When Al2BaPt (space group Cmcm) is calculated with DFT-PBEsol, the density of states within about 0.2 eV of the Fermi level is 0.603 states/eV per atom.

When GeLa6Pb2 (space group Amm2) is calculated with mBEEF, the density of states within about 0.2 eV of the Fermi level is 0.793 states/eV per atom.

We ran PBEsol+SOC on AlFeReRu (space group F-43m) and found that its density of states within about 0.2 eV of the Fermi level is 0.955 states/eV per atom, its largest spin moment on one atom is 1.430 μB and its largest orbital moment on one atom, in size is 0.080 μB.

We ran r²SCAN-L on IrMo4Ti5 (space group P4/mmm) and found that its density of states within about 0.2 eV of the Fermi level is 1.349 states/eV per atom.